Computed values

Within MACE-MPA-0 (machine-learned potential), ZrNi3Zn2 (10-10) (#164) (film thickness 3.6 Å) is found to have a surface energy per unit area of 1.6 J m-2. Within DFT-LDA, a nanosheet of HfVS2Se2 is found to have a DOS near E_F (about ±0.4 eV) of 0.535 states/eV per atom, a spin polarization ratio near the Fermi energy of 52.99 % and a largest atomic spin magnetic moment of 0.993 Bohr magnetons.